HSE06 with spin–orbit coupling gives conduction-band electrons in YRh<sub>3</sub>Si<sub>2</sub> in P6/mmm, #191 a maximum PF/τ at 300 K of 1.8 ×10¹⁰ W/(m K² s), a maximum PF/τ at 600 K of 3.3 ×10¹⁰ W/(m K² s) and a maximum PF/τ at 900 K of 4.3 ×10¹⁰ W/(m K² s). r2SCAN meta-GGA gives beta-K2SO4-type thallium selenate a heat capacity per unit mass at constant volume and 298 K of 0.257 kJ/(kg K).